[TASK] an O vacancy with added NH near the interface of amorphous SiO2 on β-Ga2O3(-201), 1.0 Å into the β-Ga2O3 from interface 1 (remark: one site in one model; shallow levels aren't counted; the passivant doesn't stay bonded at the defect; includes a wider rearrangement of the stack; a more oxidized form may be more stable; a charge that is stable in HSE06 wasn't tried in r2SCAN): favored defect charge state with the Fermi level at EV of β-Ga2O3 = 6 e, stable charge with the Fermi level at the CBM of β-Ga2O3 = 0.00 e
[BEEF-vdW on rev-vdW-DF2 geometries] bare monoclinic ZrO2(-111), ordered monolayer of the amine C10H6F17N (R-NH2 → RNH2*, R = 1H,1H,2H,2H-perfluorodecyl), 2.25 molecules per nm², 1 per cell (remark: not checked against measurements): SAM formation energy per molecule vs the unfunctionalized surface and gas-phase precursor (negative if exothermic) = -1.77 eV
[ωB97M-V/SMD//B3LYP-D4] hydrolysis of the Si–O bond of Si(CH3)(OH)2-OSiH3 (a low-k organosilicate cluster model) in aqueous solution, 1 extra explicit H2O, pure water, direct path, no adduct (remark: this method missed its lab check): G(reactant complex) − G(separated reactants) at 25 °C = 12.8 kJ mol⁻¹, Gibbs free energy of the transition state (Si–O formation, Si–O cleavage and 2 H transfers) relative to the separated reactants at 25 °C = 128.6 kJ mol⁻¹, relative free energy of the product complex (PC) at 25 °C, with the sum of the isolated reactants set to zero = 30.3 kJ mol⁻¹
[CCSD(T) with measured sublimation enthalpies] reaction Ni(tmeda)Cl2(g) + 1/3 (CH3)2NNH2(g) → Ni(s) + tmeda(g) + 2/3 HCN(g) + 2 HCl(g), tmeda: tetramethylethylenediamine: ΔHr at 298 K = 2.11 eV
[r2SCAN+rVV10] a-As2Se3, reaction Se-Se + H2O → Se-OH + H-Se of one molecule with one Se-Se bond, at one 2.36 Å bond picked for a low product, with the attacked Se bonded to 1 Se and 1 As, and the leaving Se to 1 Se and 1 As at an angle of 108° to the bond, before the molecule comes (remark: a learned potential made the glass): net Bader charge of the selenium atom under attack = -0.19 e, Bader charge q(Se) of the leaving atom = -0.17 e
[one-shot HSE06 on r2SCAN+rVV10 orbitals and geometries] free-standing Hf0.5Zr0.5O2 slab (parent phase: tetragonal P42/nmc, orientation: (101), cation layers: 5), indices defined for lattice constants 3.6, 3.6, 5.2 Å, hafnium and zirconium occupying alternate planes, double-sided adsorption with 4 HF per side in a 45 Å² cell (remark: not checked against measurements; it may have no barrier to the lower form; sensitive to the arrangement of H; only metastable; the k-mesh can miss a band edge): electron affinity from the bulk band edge for the surface with the higher vacuum level = 1.69 eV, electron affinity E_vac − EC (bulk EC, lower of the two faces' vacuum levels) = 1.46 eV
[hybrid DFT (HSE06)] theta-aluminum(III) oxide, V(O)-H(i), charge 0, spin 1/2, on the O site with 3 Al at a mean 1.79 Å, about Cs symmetry, nucleus: O with 4 Al at 1.80 to 2.01 Å, 3.43 Å from the atom with the most spin, mean of 2 alike (remark: this charge is never the stable one): isotropic hyperfine parameter a for ¹⁷O = -12.7 MHz, anisotropic ¹⁷O hyperfine coupling constant b (A∥ = a + 2b) = -2.02 MHz, ¹⁷O quadrupolar coupling constant CQ = -1.15 MHz, quadrupole asymmetry parameter = 0.33, integrated spin magnetization in the atom's Voronoi volume = 0.013 electrons, atomic s spin population ρs (PAW sphere) = 0.001 electrons
[HSE06 on r2SCAN geometries] indium monoarsenide (InAs) (F-43m), biaxial tension, εxx = εyy, σzz = 0, z ⊥ (110) (remark: on a coarse k-mesh that may miss the band edges): Eg at σ_max(r2SCAN) = 0.00 eV
[hybrid DFT (HSE06)] germanium (Ge), point defect Os(Ge), lowest-energy configuration for each charge state: charge-state -1 relaxation volume, Fermi level pinned to the valence band edge = -1.7 Å³, V_rel (q = -1, EF = CBM) = -9.8 Å³, minimum dE_f/dε over defect orientations for biaxial tensile strain in the (001) plane, q = -1, EF at the VBM = -20 meV/%, (dE_f/dε_∥)_max over orientations, (001) biaxial strain, tension positive, q = -1, EF = E_VBM = 25 meV/%, strain sensitivity of the defect formation energy under [110] uniaxial tensile stress, signed minimum over orientations (q = -1, Fermi level at VBM) = -42 meV/%, maximum strain derivative of the defect formation energy over orientations, uniaxial tension along [110], charge state -1, Fermi level at the VBM = 22 meV/%
[DFT (r2SCAN)] substitutional In on the As site near the In-terminated InAs(001) surface covered with HfO2, site 8.2 Å inside InAs from interface 1, where the upper (001) face of InAs, terminated by cations, meets HfO2, with 4 In nearest neighbours (remark: one site in one model; one charge is only metastable; includes a wider rearrangement of the stack; not converged with the cell's size; its depth differs with its charge; the same calculation in HSE06 missed its lab check): energy of the +4/+2 transition level relative to the valence-band edge of InAs = -0.37 eV
[DFT (r2SCAN)] metallic silver (Ag) (Fm-3m), Na in solid solution (remark: this method missed its lab check on differences between solutes): equilibrium activation energy for diffusion by the vacancy mechanism, relative to its most stable site = 1.33 eV
[r2SCAN+rVV10] amorphous InGaZnO4 surface model (OH coverage = 6.9 nm⁻²), band of the Si-H stretch of SiH3 bonded to O (the highest in wavenumber of 3 such; one mode per cell) at the reacting site before the step O-SiH3* + H2O → O-SiH2(OH)* + H2 (earlier: SiH3(NiPr2) binds at O-H and loses NiPr2 as HNiPr2), lateral cell size 1.2 nm² (remark: not checked against measurements; one small patch, and a learned potential made the glass): IR intensity per cell with the field normal to the surface = 35 km/mol
[r2SCAN+rVV10] (-111)-oriented HfF4 surface, top Hf atom (originally bonded to 6 F) carrying 3 hfac (the surface has 3 F fewer), lateral cell area of 1.78 nm² (remark: a state may be metastable): Bader charge of the Hf atom = 2.91 e, total ligand charge from Bader analysis = -2.03 e, displacement of the Hf atom toward the vacuum = 0.00 Å, shortest Hf-surface bond distance, d_min = 2.08 Å, number of surface bonds retained by the Hf atom = 4
[hybrid DFT (HSE06)] V_O + N near the interface of a-SiO2 on a-InGaZnO4 (model 2), in the amorphous InGaZnO4, 2.3 Å away from interface 1 (remark: one site in one model; shallow levels aren't counted; the defect moves or rebonds away from this site; includes a wider rearrangement of the stack; a more oxidized form may be more stable): equilibrium charge state for EF = E_VBM of a-InGaZnO4 = 5 e
[DFT (LDA)] strontium-doped Hf0.5Zr0.5O2 in the polar Pca2_1 phase, Sr on 6.25% of cation sites with compensating V_O on 3.12% of O sites, lattice-matched to the polar phase's (111) plane under -2% biaxial strain, own minimum-energy orientation, cation disorder from a single Hf15Zr15Sr2O62 SQS (remark: not checked against measurements): pseudocubic lattice parameter, shortest axis = 4.984 Å, intermediate pseudocubic lattice parameter = 5.044 Å, longest pseudocubic lattice constant = 5.176 Å
[r2SCAN+rVV10] free-standing GeO2(110) thin film (rutile, P42/mnm, 6 cation layers), 2×1 cell, bare, doped with 2 N for O and 1 O vacancy per 36 Å² cell, dopants in the middle layers (remark: not checked against measurements): ⟨N_cat⟩ of N = 3, average bond length around nitrogen = 1.790 Å, average Bader charge on the nitrogen atoms = -1.58 e, minimum N–N separation = 3.54 Å, shortest N–V_O distance = 2.15 Å, average change in bond vectors far from the dopants = 0.01 Å